DFT results

crystal & case & functional & minimum internuclear distance r$_{min}$(Ta–I) [Å] \\
\hline
gaseous TaI5⁺ & doublet, rearranged, cation of: tantalum pentaiodide & ωB97X-D3(BJ) & 2.523 \\